| Formula | Space group | Case | Theory | Remark | Result |
|---|---|---|---|---|---|
| La2ScIr4Ga3 | C222 | substitutional Ba impurity at the La site, substituted fraction x = 1/6 | HSEsol | - | DOS near E_F (about ±0.4 eV) 0.406 states/eV per atom |
| BaOsFeO6 | P312 | - | r2SCAN | doubtful: the run may have ended in a false, metastable or unconverged electronic or spin state | DOS near E_F (about ±0.4 eV) 0.378 states/eV per atom; spin polarisation of the electronic states near the Fermi level -68.97 %; maximum site-projected spin moment 1.621 Bohr magnetons |
| Sc5Pd2As | Fmmm | - | r2SCAN+SOC | - | DOS near E_F (about ±0.4 eV) 0.814 states/eV per atom |
| Zr4Ta2C5 | C2/m | - | PBEsol | - | DOS near E_F (about ±0.4 eV) 0.288 states/eV per atom; G_H 158.3 GPa; Hill-averaged Young's modulus 385.1 GPa; polycrystalline Poisson's ratio ν (Hill average) 0.216; isotropic aggregate V_P 6.957 km/s; isotropic aggregate V_S 4.186 km/s |
| Zr3AuC | Cmcm | neutral Zr monovacancy (15-fold site), 30-atom supercell | r2SCAN+SOC | - | DOS near E_F (about ±0.4 eV) 0.674 states/eV per atom |
| Zr5Te4 | I4/m | - | LDA | - | DOS near E_F (about ±0.4 eV) 0.687 states/eV per atom |
| ScPt2Ag | I4/mmm | neutral Pt vacancy, 32-atom cell | r2SCAN+rVV10 | - | DOS near E_F (about ±0.4 eV) 0.348 states/eV per atom |
| AgGePS | R3m | - | LDA | - | DOS near E_F (about ±0.4 eV) 0.137 states/eV per atom |